Crystal & Case & Theory & Remark & Lower limit of log10 of the uptake rate on O-covered Mo over that on SiO2 (150 °C) & Lower limit of log10 of the uptake rate on O-covered Mo over that on SiO2 (250 °C) & Lower limit of log10 of the uptake rate on O-covered Mo over that on SiO2 (350 °C) & Upper limit of log10 of the uptake rate on O-covered Mo over that on SiO2 (150 °C) & Upper limit of log10 of the uptake rate on O-covered Mo over that on SiO2 (250 °C) & Upper limit of log10 of the uptake rate on O-covered Mo over that on SiO2 (350 °C) \\
\hline
Mo(110), with half a layer of O in threefold hollows (2×1) versus amorphous SiO2 with 4.1 OH per nm² & initial uptake of Mo(CO)6 with no inhibitor, at 10 Pa precursor & transition-state theory on optB88-vdW//r²SCAN+rVV10 (no better than guessing on published processes) & r2SCAN+rVV10 missed its lab check on sticking probabilities; first steps on ideal surfaces, not a film's selectivity; one patch of a glass that a learned potential made; the limits are for a further step that takes 1 s or no time; the slab has a lower form; this approach missed its lab check on selectivity; uptake on O-covered Mo may be too high & -3.9 & -6.1 & -7.5 & 7.1 & 6.5 & 5.5 \\